DFT results

Ca<sub>2</sub>ScPuN<sub>4</sub> in P2/m by r²SCAN → energy offset ΔE to the next same-spin valence band 0.14 eV
C<sub>8</sub>H<sub>8</sub>HgN<sub>4</sub>S<sub>2</sub> in Fdd2 by r²SCAN+rVV10 → ratio of bulk modulus to shear modulus 3.01, speed of sound (longitudinal) 2.96 km s⁻¹, transverse acoustic velocity 1.42 km s⁻¹, average sound velocity 1.60 km s⁻¹, Debye temperature T<sub>D</sub> 208 K, minimum lattice thermal conductivity κ<sub>min</sub> 0.62 W/mK
LaMgFeSnO6 in Pc by HSE → calculated E<sub>gap</sub> 3.76 eV
InRuO<sub>4</sub> in P2<sub>1</sub>/c by r²SCAN → ratio of bulk modulus to shear modulus 2.42, speed of sound (longitudinal) 6.85 km s⁻¹, transverse acoustic velocity 3.53 km s⁻¹, average sound velocity 3.95 km s⁻¹, Debye temperature T<sub>D</sub> 518 K, minimum lattice thermal conductivity κ<sub>min</sub> 1.5 W/mK
Sr<sub>2</sub>(Se<sub>2</sub>O<sub>5</sub>)(SeO<sub>3</sub>) in P-1 by r²SCAN → ΔH<sub>f</sub> -1.76 eV atom⁻¹
Ca<sub>2</sub>Pt<sub>4</sub>Ga<sub>3</sub>As in P-4m2 by r²SCAN → occupation n_4s per As atom 1.6, occupied As 4s band center relative to the Fermi level -11.70 eV, occupation n_4p per As atom 3.7, occupied As 4p band center relative to the Fermi level -4.37 eV
La<sub>4</sub>NiGe<sub>2</sub> in P2<sub>1</sub>/m by r²SCAN → average volume of lanthanum atoms by Bader partitioning 26.7 Å^3, average volume of nickel atoms by Bader partitioning 22.1 Å^3, average volume of germanium atoms by Bader partitioning 34.1 Å^3
NaCaBiBr<sub>6</sub> in P-31c by r²SCAN → non-SOC r2SCAN band gap 4.04 eV
AgCuPd2F8 in C2/m by r²SCAN+U → Ag local moment -0.15 Bohr magnetons, Cu local moment 0.79 Bohr magnetons, Pd local moment -0.22 Bohr magnetons
LaCoIn<sub>2</sub>Te in P4/mmm by r²SCAN+rVV10 → Te 5p partial density of states at the Fermi level per eV per Te atom 0.083
NiTi<sub>6</sub>N<sub>3</sub> in P2<sub>1</sub>/m by r²SCAN → mean imaginary part of the interband dielectric function from 800 to 2500 nm 40
Ag<sub>2</sub>ZnGeTe<sub>4</sub> in I-42m by r²SCAN+rVV10 → real part of the dielectric function at 633 nm 8.9, Im(ε) at 633 nm 4.2